formula, theory, remark, log₁₀ of the concentration of compensating charges in cm⁻³
Ga-doped Ge (10^19.7 cm⁻³) grown at 600 °C, VASP (PBEsol with hybrid band edges), an upper limit, 12